Calculated properties

* monoclinic Ga₁₀SbP₇As₂ (space group Pm, no. 6): revPBE (remark: doubtful: it includes the strain energy of another functional's geometry) energy of mixing ΔE_mix (reference states: Ga₅P₄As and Ga₅Sb₄As, both in space group R3m) 20.21 meV per atom